First-principles data

crystal & symmetry & system & method & remark & migration barrier (in all three dimensions) [eV] & top of the highest hop in which the guest moves (above the lowest guest-vacancy pair) [eV] \\
\hline
cubic ScAl & Pm-3m & Na diffusion by exchange with a vacancy, replacing aluminum, with an aluminum-site vacancy as its partner & PBEsol on r2SCAN geometries & not checked against measurements; the whole cell distorts, so it may depend on the cell's size; an upper bound; activation energies built on it missed their lab check & 2.70 & 1.16 \\